Crystal, Symmetry, Theory, Result
Au3Bi, "R-3m, No. 166", r2SCAN, colour CIELAB (L*) 82; colour CIELAB (a*) 1; colour CIELAB (b*) 4; colour CIELAB (C*) 4
K4MnNp3O12, "Im-3m, No. 229", r2SCAN, magnetic moment 0.0 μB per atom
Co3O2(BO3), Pbam, HSE06, calculated least direct gap 2.86 eV
In6SnBr8, "R-3, No. 148", r2SCAN+rVV10, mean Bader charge (In) 0.71 e; mean Bader charge (Sn) 1.16 e; mean Bader charge (Br) -0.68 e
S2Cl2, "Fdd2, No. 43", r2SCAN+rVV10, bulk modulus 10 GPa
Sc2IrAl3, R-3m, r2SCAN, states at Fermi level with spin-orbit coupling 0.63 per eV per atom; cohesive energy with spin-orbit coupling 5.01 eV/atom
Au3ZnAl, "Cmcm, No. 63", r2SCAN, states at the Fermi level per eV per atom of its element (Au 5d) 0.065; states at the Fermi level per eV per atom of its element (Zn 3d) 0.006; states at the Fermi level per eV per atom of its element (Al 3p) 0.30
Sr2Pt3AuIn4, "P-4m2, No. 115", r2SCAN, permittivity at 633 nm (ε1) -12; permittivity at 633 nm (ε2) 15
In2WO6, "P2/c, No. 13", r2SCAN shifted to the HSE06 gap, refractive index at long wavelengths 2.15; electronic permittivity 4.60; refractive index at 589 nm 2.21; birefringence at long wavelengths 0.093; birefringence at 589 nm 0.109; Abbe number 24
Na2(SH)(SeH), Pmc21, r2SCAN+SOC, valence spin splitting 0.00 meV; conduction spin splitting 0.00 meV
HfAgB, "Cmcm, No. 63", r2SCAN, states at the Fermi level per eV per atom of its element (Hf 5d) 0.52; states at the Fermi level per eV per atom of its element (Ag 4d) 0.043; states at the Fermi level per eV per atom of its element (B 2p) 0.073
RaCaMgP2, "Cmc21, No. 36", r2SCAN+rVV10, hole mass (along c) 0.25 m_e; hole mass (along a) 1.5 m_e; hole mass (along b) 2.1 m_e
Sc2PtCu, P4/mmm, r2SCAN, volume 17 Å³ per atom
BeSb2, "C2/c, No. 15", r2SCAN+SOC, valence spin splitting 0.00 meV; valence spin splitting coefficient α 0.00 eV Å; conduction spin splitting 0.00 meV; conduction spin splitting coefficient α 0.00 eV Å
Yb2(C3H2O6)3·6H2O, "R32, No. 155", r2SCAN+rVV10 shifted to the HSE06 gap, onset of direct absorption at 1 per μm 4.29 eV; calculated onset above band gap 0.07 eV; onset of direct absorption at 10 per μm 8.26 eV; direct absorption at 589 nm 0.00 per μm; efficiency of an ideal solar cell 0.5 μm thick by direct absorption 0.0 %
K2NaGaO3, "Cmme, No. 67", r2SCAN, shear modulus 33.6 GPa; Young's modulus 85.6 GPa; Poisson ratio 0.27; density 3.26 g/cm³; hydrostatic bulk modulus 62.1 GPa; universal anisotropy index 0.30